First-principles data

compound, space group, case, functional, remark, result
Cd6S5Se, Pmm2, -, PET-MAD-S 1.6 (machine-learned potential), -, mean atomic volume 25.9 Å³/atom
Pd₂AuZn₃ intermetallic, No. 123, -, DFT-LDA, -, mean atomic volume 13.9 Å³/atom
Li₂TiF₆ (lithium titanium fluoride), No. 162, -, PET-MAD-S 1.6 (machine-learned potential), -, modulus of rigidity (Hill average) 43.22 GPa; aggregate Young's modulus Y (VRH) 105.8 GPa; elastic modulus C11 108.8 GPa; elastic modulus C12 31.18 GPa; elastic modulus C13 41.41 GPa; elastic modulus C33 134.9 GPa
TiIr₂Zn intermetallic, No. 123, -, HSE12, -, DOS within ~0.2 eV of EF 0.096 states/eV per atom
Ag₃AuAl₄ intermetallic, No. 107, -, DFT (PBEsol), -, mean atomic volume 16.3 Å³/atom
LuIrSi₃ (lutetium iridium silicide), No. 107, -, optB86b-vdW+U, -, DOS within ~0.2 eV of EF 0.265 states/eV per atom
Hf3TaP, Pm-3m, -, HSE06 hybrid DFT, -, theoretical band gap 0.00 eV
InAlBAs₃, No. 8, -, DFT (PBEsol), doubtful: the gap is so narrow that the bands may be inverted, CBM effective mass 0.31 m_0
Mg₂SnPbS₂Se₂, No. 8, -2% [001] uniaxial strain, r²SCAN+rVV10+SOC, -, "elastic strain energy 1.705 meV per atom; uniaxial stress (+ tensile, − compressive) -1.196 GPa"
Mg₂CdZnTe₄ (magnesium cadmium zinc telluride), No. 121, -, r2SCAN meta-GGA, -, "frequency of the lowest Γ-point optical mode (negative values denote imaginary frequencies) 49.72 cm^-1; average κL at 300 K 6.651 W/(m·K); 300 K lattice thermal conductivity (LTC) transverse to the c axis 6.852 W/(m·K); κl,avg (300 K, no isotope scattering) 6.838 W/(m·K)"
LuHAt₂, No. 194, external pressure of 4 GPa, rVV10, without LO-TO splitting, ω_max(Γ) 897 cm^-1
Pb₄STe₃, No. 12, "uniaxial strain ∥ [010]: +1.5%, transverse dimensions constant", r2SCAN meta-GGA, without LO-TO splitting, ω_max(Γ) 148 cm^-1